Computed values

formula; space group; method; elastic constant C44 [GPa]; largest spin moment on one atom [μB]; Poisson's ratio (Hill average); longitudinal speed of sound in a polycrystal [km/s]; transverse speed of sound in a polycrystal [km/s]; elastic Debye temperature [K]
Ba3CoN2O; P4/mmm, No. 123; HSE06; 26.52; 2.308; 0.241; 4.013; 2.345; 277.4